Formula, Symmetry, Case, Method, Result
tetragonal Sc₂LiGa₂, "P4/mbm, #127", -, PBEsol, volume 18.7 Å³/atom
tetragonal Sr₃TiFe₂O₉, "P4/mmm, #123", +1.6% uniaxial strain along [110], r²SCAN, calculated band gap 0.00 eV